DFT results

GaMe3 adsorbed on bare Cu2O(111), coverage 0.81 per nm², intact
functional: ωB97M-V//r²SCAN+rVV10
remark: not checked against measurements; partly dissociated, with a bond stretched by over 18%; at best metastable, as a reacted form is lower in r2SCAN+rVV10
adsorption energy (negative if bound): -1.88 eV

gaseous AlH(NH2), name: amidohydridoaluminium
functional: ωB97X-D3(BJ)
Hirshfeld charge on the Al atom: 0.34 e
Hirshfeld charge on the lone H on the central Al: -0.15 e
Hirshfeld charge on the amido ligand: -0.19 e
Hirshfeld spin population on the Al atom: 0.83
Hirshfeld spin population on the lone H on the central Al: 0.11
Hirshfeld spin population on the amido ligand: 0.06

perovskite-type SrTiO3, fully strained epitaxial (110) film on BaSnO3, monoclinic Cc phase
functional: HSE06 on r²SCAN+rVV10 geometries
remark: not checked against measurements
calculated band gap: 4.0 eV

amorphous InGaZnO4 with a low mass density of 5.53 g cm⁻³, O atom (neighbours Ga at 1.83 Å (which has 5 O), In at 2.11 Å (6 O), In at 2.13 Å (5 O)), defect-free quenched configuration #2, spectral broadening 1 eV, measured ZnO peak used as the energy calibration standard
functional: r²SCAN with half a core hole
remark: not checked against measurements; a learned potential made the glass
peak cross-section of the O K-edge absorption (1st of 3 peaks): 1.05 Mb
peak cross-section of the O K-edge absorption (2nd of 3 peaks): 0.75 Mb
peak cross-section of the O K-edge absorption (3rd of 3 peaks): 0.92 Mb

gaseous P(OEt)2, name: diethoxophosphorus
functional: binary-encounter-Bethe (BEB) theory on Hartree-Fock orbitals with an ωB97M-V threshold
remark: not checked against measurements
total electron-impact ionization cross section at 8 eV: 0.117 Å²
total electron-impact ionization cross section at 10 eV: 0.430 Å²
total electron-impact ionization cross section at 12 eV: 0.764 Å²
total electron-impact ionization cross section at 15 eV: 1.82 Å²
total electron-impact ionization cross section at 20 eV: 5.01 Å²
total electron-impact ionization cross section at 30 eV: 10.3 Å²

otherwise clean germanium (001)-(2×1) surface, reaction SiH2* → SiH* + H* (decomposition of an adsorbed fragment; the group's H moves to a surface Ge atom that is two bonds from its site) bridging the two atoms of one dimer (Ge and Sn), 2.56 nm² surface cell
functional: transition-state theory on rev-vdW-DF2//r²SCAN+rVV10
remark: r2SCAN+rVV10 missed its lab check on barriers; the surface rearranged as it relaxed
log10 of the rate constant of crossing the barrier in s⁻¹ (from the start of the path, 300 °C): 3.8
log10 of the rate constant of crossing the barrier in s⁻¹ (from the start of the path, 400 °C): 5.2
log10 of the rate constant of crossing the barrier in s⁻¹ (from the start of the path, 500 °C): 6.2

hydroxylated monoclinic HfO2(-111), with 2.3 terminal OH and 2.3 bridging OH per nm², Cl atom (bonded to Al) of intact adsorbed AlCl3, coverage 0.76 per nm²
functional: PBEsol ΔSCF on r²SCAN+rVV10 geometries
remark: its lab check passed, but had no case like this
core-level Cl 2p3/2 binding energy (from the vacuum level of the adsorbate-free surface, calibrated to one measured line): 202.99 eV

fluorinated α-Al2O3(0001) with 10.2 F/nm², reaction Al(C2H5)* + F* + Zn(C2H5)2(g) → Al(C2H5)2* + ZnF(C2H5)(g) at a top Al atom (originally bonded to 3 F and 3 O), reconstructed surface, 1.37 nm² cell
functional: RPBE//r²SCAN+rVV10
remark: not checked against measurements; a state may be metastable; the starting site has a lower form; the surface has many rebuilt forms, and lower ones may exist
reaction energy of the ligand's uptake: 1.80 eV

brookite TiO2 with 1 Al for Ti and 1 Cl for O in 16 formula units, most favorable arrangement found, no external stress
functional: r²SCAN+rVV10
remark: this method missed its lab check; the rutile cell can't hold a distortion that may lower it; these methods wrongly put other TiO2 phases below rutile; the brookite cell's phonons weren't tested
energy relative to the rutile phase: -6.3 meV per formula unit

reaction Ru(EtCp)* + O* → Ru(cyclo[C(CH2CH3)CCHCHCH])* + OH* on Ru(10-15)
functional: rev-vdW-DF2
remark: the barrier may be far too high, as the path may not begin at the reactant's lowest pose
C-H distance in the transition state (breaking bond): 1.44 Å
H-O distance in the transition state (forming bond): 1.19 Å
magnitude of the transition state's imaginary frequency (rigid slab): 1330 cm-1
net Bader charge on the adsorbate in the transition state: -0.74 e
zero-point correction to the forward barrier: -0.13 eV

a-In-Ga-O (cation ratio In:Ga = 2:1), Ga atom (bonded to 4 O at 1.81 to 1.89 Å), defect-free, melt-quenched sample 2
functional: LAK on r²SCAN geometries
remark: such values missed their lab check; a learned potential made the glass
quadrupole coupling C_Q of ⁷¹Ga: -16.4 MHz

BH2Br adsorbed on the Mo(321) surface
functional: rev-vdW-DF2
remark: this method missed its lab check; some starts fell apart, so it may be short-lived
adsorption energy (negative if bound): -2.95 eV
formation energy (against BH3(g), HBr(g) and H2(g)): -3.80 eV